## Cu₂HgGeS₂Te₂(110) surface (Fmm2), 8.7 Å slab
DFT-LDA results
remark: doubtful: the cells may differ in a second way, such as a distortion that only some of them made, so their differences needn't come from the stated change
CBM depth below vacuum: 4.74 eV

## TiRh3 (P63/mmc), (10-10) surface, 9.4 Å film
rev-vdW-DF2 results
remark: doubtful: it includes the strain energy of another functional's geometry
surface formation energy: 2.64 J m-2

## La₁₄YAl (P4/mmm), neutral antisite aluminum on the lanthanum sublattice (Al_La) (site 1 of 5), 32-atom cell, μi = μi(pure element)
SevenNet-l3i5 (machine-learned potential) results
formation energy: -0.37 eV

## CaMgGe (P4/nmm)
r2SCAN meta-GGA results
a-axis lattice constant: 4.406 Å
c: 7.294 Å

## La2Zn2In (P4/mbm)
r2SCAN+SOC results
volume: 25.6 Å³ per atom

## BaNiO2 (Cmcm)
r2SCAN meta-GGA results
formation enthalpy: -2.06 eV per atom

## W3Si5C8 (Cm), neutral W vacancy (site 3 of 3), 32-atom cell
HSE12 results
DOS near EF (about ±0.4 eV): 0.106 states/eV per atom

## HfPd₆Al (P4/mmm), neutral aluminum vacancy defect (Vac_Al), 32 atoms per supercell
r2SCAN meta-GGA results
average outward displacement of the defect's nearest neighbors: 0.024 Å
largest atomic shift in the host crystal: 0.083 Å

## BiAs7Se12 (Pm)
r2SCAN meta-GGA results
formation enthalpy: -0.13 eV per atom

## Ga4Al3N7 (Cm), Mn substituting for Al (site 2 of 3), 16.7% Mn
DFT-LDA results
remark: doubtful
calculated maximum gap around the Fermi energy: 0.768 eV

## Pb₂ZrTiO₆ (Cm), nitrogen at the oxygen position (N_O) (next to 2 Zr), 1 in every 18 substituted
r2SCANh results
calculated highest occupied to lowest unoccupied eigenvalue gap: 1.488 eV
total spin magnetic moment of the cell: 1 μ_B
maximum local spin moment: 0.708 μ_B

## Hf₆IrPt (Pm3̄)
r2SCAN-L results
DOS near EF (about ±0.4 eV): 1.075 states/eV per atom